Computed values

Crystal	System	Theory	Remark	Result
N2 on an a-HfO2 surface with an OH density of 6.7 nm⁻²	associative (non-dissociative) adsorption at 0.84 nm⁻²	rev-vdW-DF2//r2SCAN+rVV10	not checked against measurements; one small patch, and a learned potential made the glass	adsorption energy (negative if bound) -0.24 eV
acetone adsorbed on amorphous SiO2 with 4.1 F per nm²	associative (non-dissociative) adsorption at 0.69 nm⁻²	ωB97M-V//r2SCAN+rVV10	not checked against measurements; one small patch, and a learned potential made the glass; the surface is metastable, as it has a lower form; at best metastable, as a reacted form is lower in r2SCAN+rVV10	adsorption energy (negative if bound) -0.72 eV
CH3Cl on Ru(0001)	-	r2SCAN+rVV10//rev-vdW-DF2	the same calculation in rev-vdW-DF2 missed its lab check	adsorption energy (negative if bound) -0.80 eV; formation energy (against CH4(g), HCl(g) and H2(g)) 0.14 eV
CH4 on Mo(111)	-	r2SCAN+rVV10//rev-vdW-DF2	the same calculation in rev-vdW-DF2 missed its lab check	adsorption energy (negative if bound) -0.27 eV
RuO4 over fluorinated β-Ga2O3(010) bearing F at 2.9 nm⁻² in terminal and 8.7 nm⁻² in bridging sites	associative (non-dissociative) adsorption at 0.73 nm⁻²	RPBE-D3//r2SCAN+rVV10	not checked against measurements; the surface is metastable, as it has a lower form	adsorption energy (negative if bound) -0.69 eV
SiH3Cl adsorbed on bare anatase TiO2(101)	coverage 0.86 per nm², intact	HSE06-D3//r2SCAN+rVV10	not checked against measurements; at best metastable, as a reacted form is lower in r2SCAN+rVV10	adsorption energy (negative if bound) -0.65 eV
BHCl2 on Ni(111)	-	RPBE//rev-vdW-DF2	the same calculation in rev-vdW-DF2 missed its lab check	adsorption energy (negative if bound) -0.44 eV; formation energy (against HCl(g), BH3(g) and H2(g)) -2.06 eV
Si(OEt)4 adsorbed on hydroxylated bixbyite Y2O3(111), with 3.1 bridging OH per nm²	coverage 0.52 per nm², intact	rev-vdW-DF2//r2SCAN+rVV10	not checked against measurements	adsorption energy (negative if bound) -2.22 eV
W(NtBu)2(NMe2)2 adsorbed on Si(100)-(2×1), with one Cl on each dimer atom	associative (non-dissociative) adsorption at 0.42 nm⁻²	RPBE-D3//r2SCAN+rVV10	not checked against measurements; the gap nearly closes, so it's sensitive to the cell and method	adsorption energy (negative if bound) -0.54 eV
AlMe2Cl adsorbed on β-Si3N4(0001) with 6.0 NH2 and 6.0 NH per nm²	associative (non-dissociative) adsorption at 0.67 nm⁻²	ωB97M-V//r2SCAN+rVV10	not checked against measurements; counts from the monomer, though the vapour can be largely dimers	adsorption energy (negative if bound) -1.75 eV
CO2/AlN(10-10), clean surface	associative (non-dissociative) adsorption at 1.08 nm⁻²	RPBE-D3//r2SCAN+rVV10	not checked against measurements	adsorption energy (negative if bound) -2.19 eV
GeCl4 on freestanding 1L-MoS2	associative (non-dissociative) adsorption at 0.72 nm⁻²	ωB97M-V//r2SCAN+rVV10	not checked against measurements	adsorption energy (negative if bound) -0.49 eV
CH3Cl on Si-terminated NbSi2(10-12)	-	r2SCAN+rVV10//rev-vdW-DF2	the same calculation in rev-vdW-DF2 missed its lab check	adsorption energy (negative if bound) -0.47 eV; formation energy (against CH4(g), HCl(g) and H2(g)) 0.48 eV
(1,5-cyclooctadiene)(ethylcyclopentadienyl)iridium adsorbed on hydroxylated α-Al2O3(0001), with 15.3 bridging OH per nm²	associative (non-dissociative) adsorption at 0.73 nm⁻²	ωB97M-V//r2SCAN+rVV10	not checked against measurements	adsorption energy (negative if bound) -1.04 eV
N(CH3)3 on Pt(111)	-	RPBE//rev-vdW-DF2	the same calculation in rev-vdW-DF2 missed its lab check	adsorption energy (negative if bound) -0.16 eV; formation energy (against CH4(g), NH3(g) and H2(g)) 3.01 eV
CH3NH2 adsorbed on Si-terminated tetragonal MoSi2(112)	-	rev-vdW-DF2	this method missed its lab check	adsorption energy (negative if bound) -1.25 eV; formation energy (against CH4(g), NH3(g) and H2(g)) -0.21 eV